Calculated properties

## ZnAl2Se4 in I-4, #82, fluorine substitutional on selenium, growth conditions most conducive to defect formation
r²SCAN with HSE06 band edges results
remark: further charges may be stable
midgap formation energy: 1.25 eV

## Bi2O3 in P-421c, F on O's site, site 8e at 0.18 0.21 0.55, in the growth that favours it most
r²SCAN with HSE06 band edges results
midgap formation energy: -0.87 eV